We ran r2SCAN ΔSCF on B replacing C in 4H-carborundum (4H polytype, charge -1, on the C site with 4 Si at 1.89 Å, atom: B with 4 Si at 1.91 Å, part of the defect) (remark: such values missed their lab check, which had only other elements) and found that its core-level B 1s binding-energy shift (relative to B on Si's site at charge -1) is -3.98 eV, its initial-state part of the B 1s shift (relative to B on Si's site at charge -1) is -3.76 eV and its final-state (screening) part of the B 1s shift (relative to B on Si's site at charge -1) is -0.22 eV. When B on Si's site next to O on N's site in beta-Si3N4 (P63/m) (charge 0, on the N site with 3 Si at 1.73 Å, atom: B with 3 N at 1.47 to 1.51 Å, part of the defect) is calculated with HSE06 ΔSCF on r2SCAN geometries (remark: such values missed their lab check, which had only other elements), the core-level B 1s binding-energy shift (relative to B on Si's site at charge -1) is 0.65 eV. We ran PBEsol ΔSCF on r2SCAN+rVV10 geometries on a B atom (bonded to 3 C, and to 2 Ru of the surface) of intact adsorbed BMe3 on clean RuAl(110) surface (coverage 1.00 per nm²) (remark: not checked against measurements) and found that its core-level B 1s binding-energy shift (relative to B bonded to 3 C in gaseous BMe3, after adding the adsorbate-free surface's work function) is -2.52 eV. We ran RPBE ΔSCF on r2SCAN+rVV10 geometries on a B atom (in BH3; bonded to 3 H, and to O and Mo of the surface) of reacted B2H6 (split into B2H5 (on Mo and O) and H (on Mo)) on O-covered Mo(110) (0.50 ML, threefold sites, 2×1) (coverage 0.89 per nm²) (remark: not checked against measurements; other products may be lower) and found that its core-level B 1s binding-energy shift (relative to B bonded to 4 H and B in gaseous B2H6, after adding the adsorbate-free surface's work function) is -2.00 eV. We ran HSE06 ΔSCF on r2SCAN+rVV10 geometries on a B atom (in BCl2; bonded to 2 Cl, and to O of the surface) of the adsorbed product of the step O-H* + BCl3 → O-BCl2* + HCl on a-SiO$_{2}$ (4.1 OH/nm²) (coverage 0.69 per nm²) (remark: not checked against measurements; one small patch, and a learned potential made the glass; the surface is metastable, as it has a lower form; the product may have lower forms) and found that its core-level B 1s binding-energy shift (relative to B bonded to 3 Cl in gaseous BCl3) is -0.58 eV. We ran PBEsol ΔSCF on r2SCAN+rVV10 geometries on a B atom (in B2H3; bonded to 2 H and B, and to 2 Ir of the surface; one of 2 alike) of reacted B2H6 (split into B2H3 (on Ir) and 3 × H (on Ir)) on pristine iridium (111) substrate (coverage 0.98 per nm²) (remark: not checked against measurements; other products may be lower) and found that its core-level B 1s binding-energy shift (relative to B bonded to 4 H and B in gaseous B2H6, after adding the adsorbate-free surface's work function) is -2.44 eV. We ran RPBE ΔSCF on r2SCAN+rVV10 geometries on a B atom (in B2H5; bonded to 3 H and B, and to 2 Rh of the surface; one of 2 alike) of reacted B2H6 (split into B2H5 (on Rh) and H (on Rh)) on pristine rhodium (111) substrate (coverage 1.01 per nm²) (remark: not checked against measurements; other products may be lower) and found that its core-level B 1s binding-energy shift (relative to B bonded to 4 H and B in gaseous B2H6, after adding the adsorbate-free surface's work function) is -2.82 eV. We ran RPBE ΔSCF on r2SCAN+rVV10 geometries on a B atom (bonded to 3 Cl, and to Si of the surface) of intact adsorbed BCl3 on clean (001)-oriented C54 TiSi$_{2}$ surface (coverage 0.64 per nm²) (remark: not checked against measurements; the thin slab distorts; the surface is metastable, as it has a lower form) and found that its core-level B 1s binding-energy shift (relative to B bonded to 3 Cl in gaseous BCl3, after adding the adsorbate-free surface's work function) is -4.56 eV. We ran r2SCAN ΔSCF on B replacing Ga paired with H at an interstitial site in wurtzite gallium mononitride (P6$_{3}$mc, No. 186) (charge +1, atom: B with 3 N at 1.52 Å, part of the defect) (remark: such values missed their lab check, which had only other elements) and found that its core-level B 1s binding-energy shift (relative to B on Ga's site at charge 0) is 0.34 eV, its initial-state part of the B 1s shift (relative to B on Ga's site at charge 0) is 0.31 eV and its final-state (screening) part of the B 1s shift (relative to B on Ga's site at charge 0) is 0.03 eV. When B at an interstitial site in zinc-blende Si$_{0.5}$Ge$_{0.5}$ (an ordered alloy, charge +1, atom: B with 1 Si at 2.02 Å and 4 Ge at 2.15 to 2.34 Å, part of the defect) is calculated with HSE06 ΔSCF on r2SCAN geometries (remark: such values missed their lab check, which had only other elements; one k-point can split like atoms by about 0.3 eV), the core-level B 1s binding-energy shift (relative to B on Ge's site at charge -1) is 1.71 eV. We ran r2SCAN ΔSCF on HSE06+D3(BJ) geometries on a B atom (bonded to 3 N at 1.44 Å; 1.8 Å into the h-BN from the interface) in a stack of h-BN on monolayer WSe2 (remark: atoms' shifts narrowly missed their lab check; one small model of the interface) and found that its core-level B 1s binding-energy shift (relative to the mean line inside the h-BN) is -0.08 eV. When a B atom (bonded to 3 Cl, and to N of the surface) of intact adsorbed BCl3 on Si(100)-(2×1) with every dimer capped by one NH$_{2}$ and one H, the NH$_{2}$ groups aligned on one side of the row (coverage 0.85 per nm²) is calculated with r2SCAN ΔSCF on r2SCAN+rVV10 geometries (remark: not checked against measurements), the core-level B 1s binding-energy shift (relative to B bonded to 3 Cl in gaseous BCl3) is -3.09 eV, the initial-state part of the B 1s shift (relative to B bonded to 3 Cl in gaseous BCl3) is -1.25 eV and the final-state (screening) part of the B 1s shift (relative to B bonded to 3 Cl in gaseous BCl3) is -1.84 eV.